1. MnCsH3 (P6_3/mmc, No. 194): r²SCAN density 3.48 g/cm³, E_compound − E_competing phases 10 meV atom⁻¹, atomization energy per atom 2.38 eV atom⁻¹
2. Ca2Ga2SiO8H2 (I-42m, No. 121): r2SCAN+rVV10 density 3.57 g/cm³, E_compound − E_competing phases 8 meV atom⁻¹, atomization energy per atom 5.37 eV atom⁻¹
3. Cu3Er2CsSe5 (Cmcm, No. 63): HSEsol density 7.00 g/cm³, E_compound − E_competing phases -23 meV atom⁻¹
4. Ti2ON (P4/mmm, No. 123): r²SCAN density 5.46 g/cm³, E_compound − E_competing phases 129 meV atom⁻¹, atomization energy per atom 6.48 eV atom⁻¹, density of states at the Fermi level 0.52 per eV per atom
5. CsPN2 (C2/c, No. 15): r²SCAN density 4.02 g/cm³, E_compound − E_competing phases -31 meV atom⁻¹, atomization energy per atom 4.09 eV atom⁻¹
6. MgCu2GeSe4 (I-42m, No. 121): r²SCAN density 4.96 g/cm³, E_compound − E_competing phases 18 meV atom⁻¹, atomization energy per atom 3.52 eV atom⁻¹
7. InBiS3 (P2_1/m, No. 11): r2SCAN+rVV10 density 5.61 g/cm³, E_compound − E_competing phases 29 meV atom⁻¹, atomization energy per atom 3.48 eV atom⁻¹
8. Mn2Ga3 (P4/m): r²SCAN density 7.33 g/cm³, E_compound − E_competing phases 29 meV atom⁻¹, atomization energy per atom 3.17 eV atom⁻¹, density of states at the Fermi level 0.30 per eV per atom